LaPdSb$_{2}$ (P4/nmm) by r²SCAN → ρ$_{ph}$(300 K) along the most conductive axis 75.79 micro-ohm cm
Li$_{2}$SiZn (P6$_{3}$/mmc) by PBEsol → ρ$_{ph}$(300 K) along the most conductive axis 12.25 micro-ohm cm, ratio of the resistivity along the least conductive direction to that along the most conductive 4.82, ρ$_{ph}$(77 K) from Ziman's resistivity formula 1.87 micro-ohm cm, temperature coefficient of the phonon-limited resistivity at 300 K 0.40 % per K, Drude transport lifetime τ$_{tr}$ at T = 300 K 27.3 fs, plasma frequency (PBEsol) 3.28 eV
Al$_{2}$Ge$_{2}$Yb (P$\bar{3}$m1) by PBEsol → ρ$_{ph}$(300 K) along the most conductive axis 12.63 micro-ohm cm, ratio of the resistivity along the least conductive direction to that along the most conductive 2.05, ρ$_{ph}$(77 K) from Ziman's resistivity formula 2.29 micro-ohm cm, temperature coefficient of the phonon-limited resistivity at 300 K 0.37 % per K, Drude transport lifetime τ$_{tr}$ at T = 300 K 31.0 fs, plasma frequency (PBEsol) 3.22 eV
KTi2Bi2H (P4/mmm) by PBEsol → ρ$_{ph}$(300 K) along the most conductive axis 16.41 micro-ohm cm, ratio of the resistivity along the least conductive direction to that along the most conductive 10.08, ρ$_{ph}$(77 K) from Ziman's resistivity formula 4.05 micro-ohm cm, temperature coefficient of the phonon-limited resistivity at 300 K 0.36 % per K, Drude transport lifetime τ$_{tr}$ at T = 300 K 14.7 fs, plasma frequency (PBEsol) 3.76 eV